Compound, Space group, Theory, Remark, Energy of formation [eV/atom], observed
orthorhombic AgInAu, Ima2, LDA, -, -0.09, -
tetragonal Zr₂TiSb, P4/mmm, HSE06, doubtful: it includes the strain energy of another functional's geometry, -0.43, -
orthorhombic BaCdF₄, Cmcm, r²SCAN, -, -3.26, -
trigonal AuCu₂Sn, P3m1, PBEsol, -, 0.21, -
trigonal HfNb₃Ti₂N₆, P3m1, r²SCAN, -, -1.56, -
orthorhombic Zn₂Al₂O₅, Ima2, MS1, -, -2.29, -
beta-cristobalite aluminum phosphate, -, PBEsol, -, -2.67, "AlPO4 (hexagonal, P3121): formation enthalpy = -1733 kJ/mol (298 K)"
Ti2S4Br3Cl, P1, MS0, doubtful: it includes the strain energy of another functional's geometry, -1.12, -
CdHg4S2Se3, Imm2, PET-MAD-S 1.6 (machine-learned potential), -, -0.34, -
tetragonal ordered TiIn₀.₅Ga₀.₅, P4/mmm, RPA@r2SCAN, -, -0.37, -
monoclinic MgCu₂GeTe₃Se, Cm, PET-OMat-S (machine-learned potential), -, -0.33, -
monoclinic Sn₂TeS₂, C2/m, optPBE-vdW, -, -0.39, -
GeSi8C, R3m, HSE06, -, 0.22, -
cubic Mn₃Co, Pm-3m, r²SCAN, "doubtful: a missing or small moment may come from starting with too little spin, or none", 0.44, -
monoclinic Pb₂SnI₆, C2/m, optB86b-vdW, doubtful: it includes the strain energy of another functional's geometry, -0.93, -
orthorhombic K₃AgO₂, Ibam, vdW-DF-cx, -, -1.13, -
rhombohedral Cu₃VO₃Te, R3m, r²SCAN, -, -0.98, -
monoclinic NaLiCd₃O₄, Cm, LDA, doubtful: it includes the strain energy of another functional's geometry, -1.42, -
monoclinic ordered Sn₀.₅Ge₀.₅S₀.₂₅Se₀.₇₅, Pm, rVV10, -, -0.40, -
monoclinic BaAs₂, C2/c, AM05, -, -0.79, -
monoclinic Sr₃Al₂P₄, C2/c, MACE-MPA-0 (machine-learned potential), -, -1.02, -
cubic Rb₂SeCl₆, Fm-3m, LDA, -, -1.37, -
orthorhombic ordered Al₀.₂₅Sc₀.₂₅In₀.₅N, Cmmm, r2SCAN+D3(BJ)-ATM+SOC, -, -0.77, -
WNi3Cu2, P4/mmm, PET-OMat-S (machine-learned potential), -, 0.03, -